First-principles data

Within r2SCAN meta-GGA, a Zn atom (neighbours O at 1.94, 1.97 and 2.03 Å; H at 1.67 Å; nearest metal Zn at 2.91 Å; 1.67 Å from the defect) at interstitial H (charge -1; as H on metal; nearest metals Zn at 1.7 Å, Ga at 1.8 Å, In at 2.6 Å, Ga at 3.0 Å and Zn at 3.0 Å) in In-Ga-Zn oxide (amorphous, 2:1:3 metal atomic ratio) (remark: such values missed their lab check; a learned potential made the glass; usually not the lowest form at this charge) is found to have a ⁶⁷Zn NMR quadrupolar coupling parameter C_Q of 14.1 MHz and an electric-field-gradient (EFG) asymmetry η of 0.79.

Within LAK on r²SCAN geometries, a Zn atom (bonded to 4 O; 2.72 Å from the defect) at an O vacancy with one H 3.7 Å away (charge -1; as H on metal; the missing O was bonded to 1 In, 1 Ga and 2 Zn; the metals nearest to the vacant site are Ga at 1.2 Å, Ga at 1.7 Å, Ga at 2.8 Å, Zn at 3.0 Å and In at 3.3 Å) in amorphous InGaZnO4 quenched at 3 K/ps (remark: such values missed their lab check; a learned potential made the glass; it may ionize in a larger cell; metals trap two of the electrons, and in HSE06 such forms are almost never as stable as charge +1; the sign means little, as η is near 1) is found to have a ⁶⁷Zn NMR quadrupolar coupling parameter C_Q of 19.8 MHz.

A Zn atom (bonded to 4 O; 4.00 Å from the defect) at an O vacancy holding two H (charge +2; as one H on metal and a hydroxyl; the missing O was bonded to 4 In; nearest metals In at 2.1 Å, In at 2.5 Å, In at 2.6 Å, In at 3.1 Å and In at 3.7 Å) in In-Ga-Zn oxide (amorphous, 3:1:1 metal atomic ratio) was studied in HSE06 on r²SCAN geometries (remark: such values missed their lab check; a learned potential made the glass), where its ⁶⁷Zn NMR quadrupolar coupling parameter C_Q equals 20.2 MHz.

Within HSE06 on r²SCAN geometries, a Zn atom (bonded to 4 O; 3.87 Å from the defect) at an O vacancy holding two H (charge 0; as two H on metals; the missing O was bonded to 4 In; nearest metals In at 2.1 Å, In at 2.3 Å, In at 2.4 Å, In at 2.8 Å and Zn at 3.7 Å) in amorphous In-Zn oxide (In:Zn = 2:1) (remark: such values missed their lab check; a learned potential made the glass) is found to have a ⁶⁷Zn NMR quadrupolar coupling parameter C_Q of 15.6 MHz.